PBEsol run on NbWS3Se, neutral S-on-Se antisite in a sheet, 36-atom cell (remark: doubtful) finished: work function φ = 5.9 eV
HSE12 run on MgZnS2 (P3m1), (11-20) surface, 9.7 Å film finished: computed band gap Eg = 4.4 eV
vdW-DF2 run on orthorhombic europic fluoride finished: total magnetic moment per atom = 1.5 Bohr magnetons per atom
HISS run on Co4Al13 (Pnnm) finished: electronic DOS in a window of about ±0.4 eV centered on the Fermi energy = 0.213 states/eV per atom
PBEsol run on Y2Pd5Si2 (P4/mmm), neutral Si-site vacancy, 36-atom supercell, referenced to the pure elements finished: defect formation energy = 2.5 eV
r2SCAN run on Co2HfCSi (Cmcm) finished: lattice parameter a = 3.419 Å, lattice parameter b = 10.52 Å, lattice parameter c = 6.538 Å
PBEsol run on DyTlSe2 (R-3m) finished: total magnetic moment per atom = 1.2 Bohr magnetons per atom
PBEsol+DMFT run on CuAgSn2Zn2Mn2Se8 (C2) finished: largest long-lived d-shell local moment in the paramagnetic state = 4.319 μB, maximum instantaneous local moment of a d shell = 4.377 μB
PBEsol run on Fe2CoPt3, thin film exposing the (010) face, ~11 Å thick ({110} of the parent tetragonal lattice), outermost Fe replaced by Ru finished: work function φ = 5.2 eV
LDA run on WSTe, sheet finished: valence band maximum below the vacuum level = 5.3 eV
MACE-MPA-0 (machine-learned potential) run on Mg5YPt (Cmcm), Ni-on-Pt substitution, 1/6 substitution finished: substitutional energy = 1.9 eV
r2SCAN run on MoPtNi2 (I-4m2), (100) facet, 3.6 Å slab finished: work function φ = 5.1 eV
HSE06 run on Th3P4-type Pa3As4, Sb-on-As substitution, 1/16 substitution (remark: doubtful: it includes the strain energy of another functional's geometry) finished: substitutional energy = 1.3 eV
r2SCAN run on CuNO3 (cuprous nitrate) (R-3c) finished: photon energy at which the absorption coefficient reaches 10 μm⁻¹ = 0.876 eV, R(589 nm) = 51.12 %, index of refraction n for 589 nm light = 1.494, extinction coefficient k at 589 nm = 2.451, index of refraction n for 193 nm light = 1.582, extinction coefficient k at 193 nm = 0.811
r2SCAN run on In2AuCoSb2 (R-3m) finished: mean atomic volume = 22 Å^3/atom
r2SCAN run on Cu5CoPt2Ni6 (Cm) finished: electronic DOS in a window of about ±0.4 eV centered on the Fermi energy = 0.902 states/eV per atom, spin polarization near the Fermi level = -60.25 %, maximum site-projected spin moment = 2.046 μB
TM run on Nb2TiC3 (C2/m), neutral C vacancy (site 1 of 2), 36-atom cell finished: electronic DOS in a window of about ±0.4 eV centered on the Fermi energy = 0.310 states/eV per atom
r2SCAN+D3(BJ)-ATM run on K2VCl3F (Immm), Se substituting for Cl (next to 1 V), 1 in 15 (remark: not the ground state; doubtful) finished: computed maximum gap around the Fermi energy = 0.930 eV
AM05 run on SrMgAg2Ga2 (P-3m1), (10-10) facet, 11.6 Å slab finished: work function φ = 3.8 eV
optPBE-vdW run on MgCd5Te6 (P-4m2), Cl-on-Te substitution (site 1 of 3), 1/12 substitution (remark: doubtful) finished: total spin magnetic moment of the cell = 0.240 μB, maximum site-projected spin moment = 0.014 μB
HSE06@PBE run on Pb2CdS3 (Immm) finished: computed band gap Eg = 1.1 eV
PBEsol run on Zn4Al3 (P63/m), (0001) facet, 4.6 Å slab finished: work function φ = 4.3 eV
r2SCAN run on HfFe4Ge2 (P42/mnm) finished: lattice parameter a = 7.003 Å, lattice parameter c = 3.989 Å, ρ_calc = 9.290 g/cm^3, mean distance to the closest neighbouring atom = 2.489 Å, shortest interatomic contact = 2.423 Å
r2SCAN run on Ta2Ru (P4/mmm), (101) facet, 12.1 Å slab finished: electronic DOS in a window of about ±0.2 eV centered on the Fermi energy = 0.848 states/eV per atom